{"compound": "Mo((CH3)3CN)2Cl2* -> Mo((CH3)3CN)Cl2* + (CH3)3CN* on Mo(110) with 6.8×10¹⁴ Cl cm⁻² preadsorbed", "system": "A = 1.75 nm²", "method": "rev-vdW-DF2", "remark": "this method missed its lab check on clean surfaces' barriers", "TS energy vs. gas-phase reactant [eV]": -1.25, "ΔΔE_TS (covered − clean, each vs. gas phase) [eV]": 3.85}
{"compound": "the reaction AlH3(N(CH3)3)* → AlH3* + N(CH3)3* on Al/Rh-terminated RhAl(110) precovered with 15.8 Al per nm²", "system": "1.01 nm² cell", "method": "optB88-vdW//rev-vdW-DF2", "remark": "the same calculation in rev-vdW-DF2 missed its lab check on clean surfaces' barriers; the barrier may be too high, as the path starts above the reactants' lowest state; the surface itself rearranges", "TS energy vs. gas-phase reactant [eV]": -0.62, "ΔΔE_TS (covered − clean, each vs. gas phase) [eV]": 1.52}
{"compound": "the reaction H2* → 2 H* on Si-terminated C54-TiSi2(111) precovered with 10.3 Cl per nm²", "system": "1.36 nm² cell", "method": "optB88-vdW//rev-vdW-DF2", "remark": "the same calculation in rev-vdW-DF2 missed its lab check on clean surfaces' barriers; the layer has a lower arrangement that the search missed; the barrier may be far too high, as the path may not begin at the reactant's lowest pose; the surface itself rearranges; counts from the reactant's rearranged layer; the top may be too high, as its layer is in a higher form than the reactant's; may include a further rebuilding of the surface", "TS energy vs. gas-phase reactant [eV]": 0.39, "ΔΔE_TS (covered − clean, each vs. gas phase) [eV]": 0.14}
{"compound": "surface reaction SiHCl3_ad → SiHCl2_ad + Cl_ad on Si-terminated WSi2(112) (tetragonal phase) in the presence of 6.4 coadsorbed Br per nm²", "system": "A = 1.24 nm²", "method": "RPBE//rev-vdW-DF2", "remark": "the layer has a lower arrangement that the search missed; the barrier may be too high, as the path starts above the reactants' lowest state; the surface itself rearranges; the layer rearranges into a higher form than its reference, and a lower one may exist", "TS energy vs. gas-phase reactant [eV]": 3.52, "ΔΔE_TS (covered − clean, each vs. gas phase) [eV]": 2.62}
{"compound": "the reaction CH3CH(CH3)OH* → CH3CH(CH3)O* + H* on Ru(0001) precovered with 0.6 cymene per nm²", "system": "1.59 nm² cell, cymene: p-cymene", "method": "RPBE//rev-vdW-DF2", "remark": "any barrier to entering the layer is left out", "TS energy vs. gas-phase reactant [eV]": 0.91}
{"compound": "reaction TiCpCl3* → TiCl3* + (Cp)* on Al-terminated Al3Ti(110) precovered with 7.1 CH3 per nm²", "system": "A = 1.4 nm²", "method": "optB88-vdW//rev-vdW-DF2", "remark": "the same calculation in rev-vdW-DF2 missed its lab check on clean surfaces' barriers; the layer has a lower arrangement that the search missed; the program warned about an electronic state; the layer rearranges into a lower form than its reference; the search may have missed a lower arrangement of the layer; the layer is metastable; only an estimate, as no saddle converged", "TS energy vs. gas-phase reactant [eV]": 3.13}
{"compound": "the reaction NiCl2* → NiCl* + Cl* on Ni-terminated δ-Ni2Si(100) (axes b < a < c) precovered with 13.4 Si per nm²", "system": "1.05 nm² cell", "method": "optB88-vdW//rev-vdW-DF2", "remark": "the same calculation in rev-vdW-DF2 missed its lab check on clean surfaces' barriers; the saddle is mainly another motion than the bond's breaking", "TS energy vs. gas-phase reactant [eV]": -3.37, "ΔΔE_TS (covered − clean, each vs. gas phase) [eV]": 0.18}
{"compound": "elementary step RhH(CO)4* → Rh(CO)4* + H* on H-covered Rh(111) with 9.9 preadsorbed H atoms per nm²", "system": "A = 1.01 nm²", "method": "RPBE//rev-vdW-DF2", "TS energy vs. gas-phase reactant [eV]": -1.60}